Calculated properties

PBE predicts that ordered In0.75Al0.25Sb0.25As0.75 (Pmm2, no. 25) (in the In3AlSbP3 lattice) has a mean nearest-neighbour distance of 2.535 Å and a ⟨d⟩ from the As site to its 4 NNs of 2.580 Å.
PBE predicts that Pb6CdSe7 (R-3m, no. 166) (remark: doubtful) has an electron effective mass m* of 0.12 mₑ.
PBEsol predicts that ordered Cd0.75Zn0.25S0.75Se0.25 (Pm, no. 6) (+2.25% strain along [010], no Poisson relaxation) has a calculated bandgap of 1.05 eV.
PET-OMat-S (machine-learned potential) predicts that HfWNbC3 (P3m1, no. 156) has a lowest zone-centre optic mode frequency (negative when imaginary) of 87.15 cm^-1.